Simulation summary

orthorhombic Cu2S2SnTe (space group Imm2) by PBEsol (remark: without LO-TO splitting) -> top zone-centre optical mode 325 1/cm
In2Y2B3N7 (space group Imm2) by PET-OMat-S (machine-learned potential) (remark: without LO-TO splitting) -> top zone-centre optical mode 905 1/cm
Ba4CuAgSi6 (space group Fmm2) by SevenNet-0 (machine-learned potential) (remark: without LO-TO splitting) -> top zone-centre optical mode 322 1/cm
rhombohedral BiCs4Hg4Sb3Tl4 (space group R3m) by PET-OMat-S (machine-learned potential) (remark: without LO-TO splitting) -> top zone-centre optical mode 90 1/cm
orthorhombic ordered Sn0.25Ge0.75Te (space group Pmmm) by PBEsol (remark: without LO-TO splitting) -> top zone-centre optical mode 137 1/cm
trigonal AlF6K2 (space group P-3m1) by SevenNet-0 (machine-learned potential) (remark: without LO-TO splitting) -> top zone-centre optical mode 494 1/cm
tetragonal AgAu5Sb (space group P4/mmm) by vdW-DF (remark: without LO-TO splitting) -> top zone-centre optical mode 146 1/cm
orthorhombic ordered Zn0.75Hg0.25Se (space group Pmm2) by Stillinger-Weber (force field) (remark: without LO-TO splitting) -> top zone-centre optical mode 329 1/cm
monoclinic Al5Co2Cu2Pt (space group C2/m) by PET-OMat-S (machine-learned potential) (remark: without LO-TO splitting) -> top zone-centre optical mode 342 1/cm
monoclinic Hg2Pb3S8Sn3 (space group Cm) by PET-OMAD-S (machine-learned potential) (remark: without LO-TO splitting) -> top zone-centre optical mode 232 1/cm
CdPdPtGe2 (space group I-4m2) by MACE-MPA-0 (machine-learned potential) (remark: doubtful: it relaxed to a cell whose proportions differ from the given one's by over 8%; without LO-TO splitting) -> top zone-centre optical mode 239 1/cm
HgPbS2 (space group P-4m2) by MACE-MPA-0 (machine-learned potential) (remark: without LO-TO splitting) -> top zone-centre optical mode 217 1/cm